W at the Σ3 (111)[1-10] symmetric tilt grain boundary (coherent twin) in fcc Cu, substituting for Cu, 1.51 solute atoms per nm² by PBEsol + Landauer transport (remark: the same calculation in r2SCAN missed its lab check on pure metals' clean boundaries; the solute hardly binds there; the solute's site lies off the boundary plane; may not be converged) => ΔRA relative to the clean boundary 0.49 fΩ m², area-specific resistance 0.517 fΩ m², mean electron reflectance 36.6 %, Landauer conductance divided by cross-sectional area 0.7070 ×10¹⁵ S/m²
hcp-Ru (21-31) twin boundary (solute: Mo), dopant on Ru site, 1.07 dopant atoms/nm² by LAK + Landauer transport (remark: the same calculation in r2SCAN missed its lab check on pure metals' clean boundaries; may not be converged) => ΔRA relative to the clean boundary 0.020 fΩ m², area-specific resistance 0.798 fΩ m², mean electron reflectance 54.8 %, Landauer conductance divided by cross-sectional area 0.6867 ×10¹⁵ S/m²
Mo on the Al site at the Σ3 (112)[1-10] symmetric tilt grain boundary of CsCl-type RuAl, 1.15 solutes per nm² of boundary by r²SCAN + Landauer transport (remark: this method missed its lab check on pure metals' clean boundaries; may not be converged) => ΔRA relative to the clean boundary 0.062 fΩ m², area-specific resistance 0.717 fΩ m², mean electron reflectance 49.4 %, Landauer conductance divided by cross-sectional area 0.6889 ×10¹⁵ S/m²
N at the (310)[001] Σ5 STGB of bcc Mo, interstitially segregated, 3.19 solute atoms per square nanometre by LAK + Landauer transport (remark: the same calculation in r2SCAN missed its lab check on pure metals' clean boundaries) => ΔRA relative to the clean boundary 0.338 fΩ m², area-specific resistance 1.04 fΩ m², mean electron reflectance 55.2 %, Landauer conductance divided by cross-sectional area 0.5304 ×10¹⁵ S/m²
Ta on the Al site at the Σ3 (112)[1-10] symmetric tilt grain boundary of CsCl-type NiAl, 2.49 solutes per nm² of boundary by r²SCAN + Landauer transport (remark: this method missed its lab check on pure metals' clean boundaries; may not be converged) => ΔRA relative to the clean boundary 0.371 fΩ m², area-specific resistance 0.661 fΩ m², mean electron reflectance 40.9 %, Landauer conductance divided by cross-sectional area 0.6184 ×10¹⁵ S/m²
Si at the Σ5 (001) twist grain boundary in fcc Rh, substituting for Rh, 2.77 solute atoms per nm² by r²SCAN + Landauer transport (remark: this method missed its lab check on pure metals' clean boundaries; the solute changed the boundary's structure; may not be converged) => ΔRA relative to the clean boundary 0.055 fΩ m², area-specific resistance 0.453 fΩ m², mean electron reflectance 51.9 %, Landauer conductance divided by cross-sectional area 1.145 ×10¹⁵ S/m²
Ta substituting for Al at the Σ5 (210)[001] symmetric tilt grain boundary in L12 Al3Sc, 2.68 solute atoms per nm² by LAK + Landauer transport (remark: the same calculation in r2SCAN missed its lab check on pure metals' clean boundaries; may not be converged) => ΔRA relative to the clean boundary 1.13 fΩ m², area-specific resistance 2.69 fΩ m², mean electron reflectance 60.7 %, Landauer conductance divided by cross-sectional area 0.2255 ×10¹⁵ S/m²
Si at the Σ3 (112)[1-10] symmetric tilt grain boundary in fcc Ir, substituting for Ir, 1.38 solute atoms per nm² by PBEsol + Landauer transport (remark: the same calculation in r2SCAN missed its lab check on pure metals' clean boundaries; may not be converged) => ΔRA relative to the clean boundary 0.065 fΩ m², area-specific resistance 0.628 fΩ m², mean electron reflectance 55.8 %, Landauer conductance divided by cross-sectional area 0.8891 ×10¹⁵ S/m²